First-principles data

Q: What does r2SCAN+D3(BJ)-ATM give for a Rh-for-Ti substitution in columbite titanium dioxide (on 1 of 8 sublattice sites)?
A: The calculated gap between filled and empty levels is 0.337 eV.

Task: estimate the r2SCAN meta-GGA result for a Bi-for-Ni substitution in Cs2Ni3S4 [P63/mmc] (on 1 of 12 sublattice sites) (remark: doubtful: the moment doesn't fit the electron count, so bands are partly filled on this k-mesh).
Answer: net spin moment of the cell 0.750 μB and largest spin moment on one atom 0.153 μB

Q: What does DFT (PBEsol) give for a (110) slab of IrCo2Ga [F-43m] (8.2 Å thick layer)?
A: The work function is 4.96 eV.

Task: estimate the rev-vdW-DF2 result for a (110) slab of VPt4Pd2 [C2/m] (3.5 Å thick layer) (remark: doubtful: it includes the strain energy of another functional's geometry).
Answer: surface energy 2.24 J/m²

Task: estimate the DFT (PBEsol) result for the neutral F self-interstitial in Na3GaF6 (sodium hexafluorogallate) [R-3] (calculated in a cell of 30 atoms).
Answer: calculated widest gap near the Fermi level 4.838 eV and calculated gap between filled and empty levels 1.001 eV

Q: What does r2SCAN meta-GGA give for CsCl-type CaHg [Pm-3m]?
A: The density of states within about 0.4 eV of the Fermi level is 0.558 states/eV per atom.

Task: estimate the PET-OMat-S+D3(BJ) (machine-learned potential) result for BiSb3S2Se4 [Pm].
Answer: bulk modulus 35 GPa

Q: What does r2SCAN meta-GGA give for ZrNbO4 [I41md]?
A: The formation energy is -3.21 eV per atom.

Q: What does r2SCAN+rVV10 give for a sheet of LiSnBr3 [Cmc21] (2 layers)?
A: The cleavage energy is 0.18 J/m².

Q: What does DFT (PBEsol) give for PbMgAsO4F [C2/c]?
A: The volume is 13.3 Å³ per atom.

Q: What does HSE06 hybrid DFT give for a (110) slab of fluorite neptunium dioxide (7.5 Å thick layer)?
A: The electron affinity is 1.79 eV.

Task: estimate the DFT (PBEsol) result for a (010)-oriented slab of Ga2PAs (~14 Å thick ({11-20} of the parent hexagonal lattice), outermost As replaced by Sb).
Answer: ionization energy 4.77 eV

Q: What does HSE06 hybrid DFT give for a neutral Co vacancy (next to 6 Co and 6 Ni) in Co7Ni2 [P-31m] (27-atom simulation cell, Ni-rich chemical potentials) (remark: doubtful: it includes the strain energy of another functional's geometry)?
A: The formation energy is 1.24 eV.

Task: estimate the DFT (PBEsol) result for Mg substituting for Si in FeB-type TiSi [Pnma] (25% Mg).
Answer: density of states within about 0.4 eV of the Fermi level 0.682 states/eV per atom

Task: estimate the DFT (PBEsol) result for ScIn2AlN4 [Pm].
Answer: lattice constant a 5.461 Å, lattice constant b 3.406 Å, lattice constant c 5.929 Å, density 5.384 g/cm³, mean distance to the nearest neighbour 2.006 Å and β of the conventional cell 90.12 °

Task: estimate the HSEsol result for LaRuPbSi [P21/m].
Answer: volume 21.6 Å³ per atom

Q: What does HSE06 hybrid DFT give for a (110) slab of RbSnCl2I [P-1] (4.6 Å thick layer)?
A: The calculated band gap is 4.55 eV.

Q: What does r2SCAN meta-GGA give for a (100) slab of BiSb3Te6 [Imm2] (6.5 Å thick layer)?
A: The mean distance to the nearest neighbour is 2.935 Å, the distance between the film's outermost nuclei is 6.072 Å and the shortest distance between two atoms is 2.815 Å.

Q: What does HSE06 hybrid DFT give for Hf substituting for Lu in LuAuAl [P31m] (1 in 9)?
A: The substitution energy is 0.73 eV.

Q: What does HSE06 hybrid DFT give for RbCaCl3 (rubidium calcium chloride) [P4/mbm]?
A: The calculated band gap is 6.55 eV.

Task: estimate the r2SCAN meta-GGA result for Ba4Pd2TeS [Imma].
Answer: volume 37.1 Å³ per atom

Q: What does r2SCAN meta-GGA give for Cu substituting for Cd in Pb3CdSSe3 [P1] (1 in 4)?
A: The substitution energy is 1.74 eV.

Q: What does MACE-MPA-0 (machine-learned potential) give for LaYSi2O7 [C2]?
A: The elastic Debye temperature is 458.6 K.

Q: What does TM give for CoRu3Ni2Ga6 [I4mm] (remark: doubtful: it includes the strain energy of another functional's geometry)?
A: The energy of mixing from Co2NiGa3 and Ru2NiGa3 in the P4/mmm structure is -0.276 meV/atom.

Task: estimate the r2SCAN meta-GGA result for an O-for-F substitution in NaSrGaF6 [P312] (x_O = 5.56%).
Answer: net spin moment of the cell 1 μB and largest spin moment on one atom 0.838 μB

Task: estimate the vdW-DF2 result for a (11-20) slab of CsSrSbBr6 [P312] (11.4 Å thick layer) (remark: doubtful: the cells may differ in a second way, such as a distortion that only some of them made, so their differences needn't come from the stated change).
Answer: ionization energy 6.60 eV

Task: estimate the TM result for an Al-for-Si substitution in YAu2Si2 [I4/mmm] (on 1 of 10 sublattice sites).
Answer: density of states within about 0.4 eV of the Fermi level 0.266 states/eV per atom

Task: estimate the r2SCAN meta-GGA result for a (001) slab of BaPt4Si4 [I4/m] (9.2 Å thick layer).
Answer: calculated band gap 0.00 eV

Q: What does vdW-DF3-opt2 give for the (010) surface of Sr2CuGe2 [C2/m] (8.7 Å film)?
A: The density of states within about 0.2 eV of the Fermi level is 0.609 states/eV per atom.

Q: What does PET-OMat-S (machine-learned potential) give for a neutral Ni-on-Mo antisite defect in MoNiB2 [Pnma] (pure-element reservoirs, 32-atom supercell)?
A: The formation energy is 1.63 eV.

Task: estimate the r2SCAN meta-GGA result for a (0001) slab of Pd3Se2 [R32] (5.2 Å thick layer).
Answer: density of states within about 0.2 eV of the Fermi level 0.997 states/eV per atom

Q: What does SevenNet-0 (machine-learned potential) give for a F-for-O substitution (3-fold site) in SrCu2O3 [Cmmm] (on 1 of 18 sublattice sites)?
A: The substitution energy is -1.05 eV.